{"compound": "reaction Ir(EtCp)(chd)* + O* → Ir(chd)* + cyclo[C(CH2CH3)(O)CHCHCHCH]* on Ir(111) precovered with 7.4 O per nm²", "system": "1.61 nm² cell, chd: 1,3-cyclohexadiene", "method": "r²SCAN+rVV10//rev-vdW-DF2", "remark": "the same calculation in rev-vdW-DF2 missed its lab check on clean surfaces' barriers; includes a transfer of charge that depends on the cell, and is probably overstated; an adsorbed state may be short-lived; the path may rise further; only an estimate, as no saddle converged", "activation barrier with respect to the separately adsorbed reactants [eV]": 1.62}